Simulation summary

rev-vdW-DF2 gives the reaction Rh(hfac)(CO)2* + O* → Rh(CO)2* + CF3C(O)2CHC(CF3)O* on Rh(111) precovered with 7.6 O per nm² (1.57 nm² cell, hfac: hexafluoroacetylacetonate) (remark: the layer has a lower arrangement that the search missed; the layer rearranges into a higher form than its reference, and a lower one may exist; the search may have missed a lower arrangement of the layer; the barrier may be too low, as DFT didn't follow the whole path; DFT didn't follow the whole path) a rhodium-oxygen distance in the activated complex (bond being broken) of 2.15 Å, a TS C···O distance (bond formation) of 1.36 Å, a modulus of the imaginary harmonic frequency of the transition structure on a rigid slab of 45 cm⁻¹, a net atomic Bader charges summed over the adsorbate in the transition state of -1.16 e and a ΔE_ZPE‡ for the forward reaction of -0.07 eV.